Crystal, Space group, Case, Method, Remark, Result
HfZr3Ti4As4, Amm2, -, PBEsol, -, E_form -1.0 eV per atom
tetragonal TaZn3, P4/mmm, "W_Ta defect, 1 in 8", HSE06, -, substitution energy E_sub 1.1 eV
La3Pd2CuAl3, P-62m, -, MACE-MPA-0 (machine-learned potential), -, lowest Γ-point phonon frequency excluding acoustic modes (imaginary reported as negative) 50.22 cm-1
tetragonal TiV5Sb2, P-4m2, "In_Sb defect, 1 in 8", PBEsol, -, substitution energy E_sub 1.6 eV
rhombohedral VRu3Te6, R-3, -, r2SCAN, -, average volume per atom 23 Å³/atom
Rh2P2SeS, P21, -, HSE06, -, calculated energy band gap 2.0 eV
tetragonal TaNi4Al5, P4/mmm, "(101) surface, 11.2 Å film", r2SCAN, -, surface energy σ 2.4 J/m²
tetragonal Ir2CuZn, P4mm, "(110) surface, 5.7 Å film", r2SCAN, -, mean nearest-neighbor separation 2.566 Å; height difference between the highest and lowest nuclei in the film 4.111 Å; smallest interatomic separation 2.493 Å
Heusler ScAg2In, -, "Zn_Ag defect, 1 in 16", r2SCAN+SOC, doubtful: it includes the strain energy of another functional's geometry, substitution energy E_sub 0.0 eV
cubic strontium hexafluorotitanate (SrTiF6), Fm-3m, -, r2SCAN, -, lattice parameter a 8.581 Å
rhombohedral PrC3O6H3, R3m, "V_O^× defect (2-fold site), 26-atom cell", HSE06, -, calculated energy of the lowest unoccupied state relative to the highest occupied state 3.019 eV; net spin magnetisation per cell 4 μ_B; maximum site-projected spin moment 1.903 μ_B
tetragonal Ti3Co2, P4/mmm, "(110) surface, 8.3 Å film", r2SCAN, doubtful, mean nearest-neighbor separation 2.504 Å; height difference between the highest and lowest nuclei in the film 6.442 Å; smallest interatomic separation 2.391 Å
orthorhombic Sc5Bi, Cmmm, "(010) surface, 7.0 Å film", r2SCAN+SOC, -, density of electronic states g(E) within roughly 0.2 eV on either side of the Fermi level 2.447 states/eV per atom
La3P2, R-3m, "(11-20) surface, 8.3 Å film", r2SCAN+SOC, doubtful: it includes the strain energy of another functional's geometry, surface energy σ 1.0 J/m²
rhombohedral ferric oxide (Fe2O3), R-3c, "Sb_Fe defect, 1 in 16", HSE06, -, net spin magnetisation per cell 73 μ_B; maximum site-projected spin moment 4.152 μ_B
rhombohedral IrCu3, R-3m, -, PBEsol, -, lowest Γ-point phonon frequency excluding acoustic modes (imaginary reported as negative) 73.56 cm-1
Ca5Ag, P4/mmm, "(110) surface, 10.6 Å film", HSE06, doubtful, density of electronic states g(E) within roughly 0.2 eV on either side of the Fermi level 0.945 states/eV per atom
tetragonal Cd4Se3Te, P-4m2, "Bi_Se defect (site 2 of 2), 1 in 12", PBEsol+D3(BJ), doubtful, net spin magnetisation per cell 0.333 μ_B; maximum site-projected spin moment 0.157 μ_B
orthorhombic FrNa2P, Pmmn, -, r2SCAN, -, lattice parameter a 4.978 Å; b-axis length 7.070 Å; unit cell dimension c 7.452 Å; crystal density 3.799 g/cm³; mean nearest-neighbor separation 3.142 Å; smallest interatomic separation 2.916 Å
Ag3AuS2, C2/c, -, LAK, -, calculated largest eigenvalue gap in the neighborhood of the Fermi level 1.363 eV; calculated energy of the lowest unoccupied state relative to the highest occupied state 1.363 eV
La4CoBi2, I4/mmm, "(100) surface, 5.0 Å film", HISS, -, density of electronic states g(E) within roughly 0.2 eV on either side of the Fermi level 0.448 states/eV per atom
Rb2ZrBr6, -, "(111) film, about 12 Å thick (on the ordered crystal's own axes), with K for the outermost Rb", HSE06, -, electron affinity (EA) 3.3 eV
hexagonal Co5Cu, P-6m2, "(11-20) surface, 3.7 Å film", MACE-MPA-0 (machine-learned potential), -, surface energy σ 2.4 J/m²
Hf2Pt2GaBi, -, "(110) film, about 9 Å thick, with As for the outermost Bi", SG4, -, calculated energy band gap 0.0 eV